First-principles data

BEEF-vdW run on Co4AsSb3 [#25], P atom occupying an As lattice site (PAs), 1 out of 4 finished: density of states within about 0.4 eV of the Fermi level = 0.701 states/eV per atom
r²SCAN+rVV10 run on Sc6AgTe2 [#189], (10-10) surface plane, 13.5-Å-thick slab finished: work function = 3.61 eV
MVS run on Pt3Sb2 [#72], (110) surface plane, 22.3-Å-thick slab finished: work function = 4.59 eV
CHGNet 0.3.0 (machine-learned potential) run on SrMn2F6 [#12], (010) surface plane, 8.1-Å-thick slab (remark: not the ground state) finished: surface energy = 0.30 J/m²
rev-vdW-DF2 run on AlSCl [#12], P atom occupying a S lattice site (PS), 1 out of 12 finished: net spin moment of the cell = 1.003 μB, largest spin moment on one atom = 0.307 μB
SOGGA run on Mg2InBi [#59], (001) surface plane, 10.5-Å-thick slab finished: work function = 3.63 eV
HSE03 run on Pd5NiGeSi2 [#38], (010) surface plane, 16.9-Å-thick slab finished: work function = 4.63 eV
r²SCAN+rVV10 run on Mg2ScPd [#216] finished: density of states within about 0.2 eV of the Fermi level = 0.762 states/eV per atom, mean Fermi velocity = 3.923 10⁵ m/s
PBEsol run on Co3Si [#139], (100) surface plane, 3.5-Å-thick slab finished: work function = 4.81 eV
r2SCAN run on Ga3NP2 [I-4m2], (100) surface, 7.3 Å film finished: ionization potential = 5.21 eV
r²SCAN+rVV10 run on Cu3AsS4 [I-42m], Pt substituting for As, 1 in 4 finished: density of states within about 0.4 eV of the Fermi level = 0.277 states/eV per atom
r2SCAN run on Mg3Au2In3Ge [#8] (remark: doubtful: it includes the strain energy of another functional's geometry) finished: energy of mixing from Mg3Au2Ge4 and Mg3Au2In4 in the C2/m structure = 7.296 meV/atom